Calculated properties

Q: What does LAK on r2SCAN geometries give for a Zn atom (bonded to 3 O; to 4 O without the defect; 2.12 Å from the defect) at an O vacancy (charge 0; the missing O was bonded to 1 In and 2 Zn; nearest metals Zn at 1.6 Å, In at 1.8 Å, Zn at 2.1 Å, Zn at 3.8 Å and In at 4.0 Å) in amorphous InGaZnO4 of low density (5.24 g/cm³) (remark: such values missed their lab check; a learned potential made the glass)?
A: The ⁶⁷Zn NQCC (C_Q) is 34.2 MHz.